[HSE06] Pd5AgSi (No. 123): mean atomic volume = 15.4 Å³/atom
[r2SCAN] Na3LiSr2O4 (No. 8), +1% equibiaxial strain in (100): strain energy per atom = 1.158 meV per atom, average in-plane stress (tensile positive) = 1.257 GPa
[HISS] RuPt (No. 123), at the lattice parameters of FePt: lowest Γ-point phonon frequency excluding acoustic modes (imaginary reported as negative) = 171.2 cm^-1
[SOGGA11] rhombohedral V2O3, [0001] axis strained by +2.4%, remaining dimensions unchanged: magnetic moment = 0.47 Bohr magnetons per atom
[vdW-DF3-opt1] Cs4Sr4AsPBi2 (No. 107): calculated energy gap = 0.95 eV
[PET-OMat-S (machine-learned potential)] HfGeO4 (No. 47) (remark: without LO-TO splitting): highest Γ-point phonon frequency = 857 cm^-1
[r2SCAN] Ag2HgGeTe2S2 (C2): formation energy = -0.21 eV per atom
[LDA] Li2MgCdSb2 (No. 115): ω_max(Γ) of the simulation cell = 328.0 cm^-1
[PBEsol] TaP (No. 62): density = 11.21 g/cm^3, average nearest-neighbor distance = 2.479 Å, unit cell dimension a = 5.937 Å, b-axis lattice constant = 3.296 Å, c lattice constant = 6.418 Å, ⟨d⟩ from the Ta site to its 6 NNs = 2.558 Å [measured: TaP (NbAs type, I41md): density 10.9 g/cm³]
[HISS] Ca2Au (No. 64), +1% strain applied along the [100] axis (remark: without LO-TO splitting): highest Γ-point phonon frequency = 175 cm^-1
[PET-OMat-S (machine-learned potential)] anti-rutile Ti2N, [110] axis strained by +1.5%, remaining dimensions unchanged: lowest Γ-point phonon frequency excluding acoustic modes (imaginary reported as negative) = -167.6 cm^-1
[HSE06] CSi5 (No. 44) (remark: doubtful): calculated energy gap = 0.30 eV
[GW (G₀W₀@r2SCAN)] CdSe (No. 36): calculated energy gap = 1.62 eV [measured: CdSe (phase not stated): band gap 1.74 eV (bulk material)]
[GFN1-xTB (tight binding)] GaAl2As3 (No. 156), +2% equibiaxial strain in (10-10): mean atomic volume = 23.0 Å³/atom
[PBEsol] Ag2CdSe4 (No. 88) (remark: doubtful: the cell's symmetry or starting geometry may have kept it from a lower structure): lowest Γ-point phonon frequency excluding acoustic modes (imaginary reported as negative) = 35.38 cm^-1
[PBEsol] HfMn2Cu2Zn (No. 44): shear sound speed (polycrystalline) = 2.774 km s⁻¹, Debye temperature derived from elastic moduli = 392.6 K